{"formula": "1L-HfSe2/1L-W0.5Mo0.5S2", "xc": "r2SCAN+rVV10 with HSE06 band edges", "remark": "this method failed a lab check: barrier for holes", "ΔE_v (bottom layer relative to the top layer) [eV]": -0.181}
{"formula": "Bi(0001)/LaOBr(001)", "xc": "r2SCAN+rVV10 with HSE06 band edges", "Φ_Bn [eV]": 1.79}
{"formula": "B1 LiF(100)/cubic Li2S(110) heterostructure, fit 3", "xc": "r2SCAN+rVV10 with HSE06 band edges", "ΔE_v (film relative to the substrate) [eV]": -4.46, "ΔE_c (film relative to the substrate) [eV]": 3.06}
{"formula": "Pm-3m YZn(110) on Pnnm PtO2(010)", "xc": "r2SCAN+rVV10", "remark": "this method failed a lab check: work of separation", "work of separation [J m⁻²]": 7.68}
{"formula": "Au(111)/BaO(001)", "xc": "r2SCAN+rVV10 with HSE06 band edges", "Φ_Bn [eV]": 2.64}
{"formula": "cubic PbF2(111)/hexagonal MoTe2(0001) heterostructure", "xc": "r2SCAN+rVV10 with HSE06 band edges", "ΔE_v (film relative to the substrate) [eV]": -2.48, "ΔE_c (film relative to the substrate) [eV]": 1.74}
{"formula": "Cr(110) on HfSiO4(101) (zircon structure)", "xc": "r2SCAN+rVV10", "remark": "this method failed a lab check: a work of adhesion's change between two substrates", "work of separation [J m⁻²]": 1.52, "W_ad (capped at 2γ_metal) [J m⁻²]": 1.52, "contact angle (CA) [deg]": 121}
{"formula": "tetragonal SnO2(100)/tetragonal BaSrTi2O6(100) [perovskite (110)] interface", "xc": "r2SCAN+rVV10", "work of separation [J m⁻²]": 2.00, "shortest distance across the interface [Å]": 2.01, "potential step due to the interface dipole [eV]": 1.57}
{"formula": "rhombohedral RbSmSe2(10-14)/cuprite Cu2O(110) heterostructure", "xc": "r2SCAN+rVV10 with HSE06 band edges", "remark": "4f levels left out", "ΔE_v (film relative to the substrate) [eV]": -0.00974, "ΔE_c (film relative to the substrate) [eV]": 0.550}
{"formula": "Tl3Lu on amorphous ZrO2", "xc": "r2SCAN meta-GGA", "remark": "a learned potential made the glass; this method failed a lab check: effective work function on HfO₂", "eWF [eV]": 3.62}
{"formula": "hexagonal CdSe(10-10)/tetragonal BaMoO4(101) heterostructure", "xc": "r2SCAN+rVV10 with HSE06 band edges", "ΔE_v (film relative to the substrate) [eV]": 2.20, "ΔE_c (film relative to the substrate) [eV]": -1.87}
{"formula": "F-43m CdSe(111)A on P63/mmc WSe2(0001)", "xc": "r2SCAN+rVV10 with HSE06 band edges", "ΔE_v (film relative to the substrate) [eV]": -0.181, "ΔE_c (film relative to the substrate) [eV]": -0.206}